At the GW (G0W0 from r2SCAN) level, F6MoZn (space group R-3, No. 148) shows a quasiparticle weight at the valence band maximum of 0.70 and a Z factor at the conduction band edge of 0.68.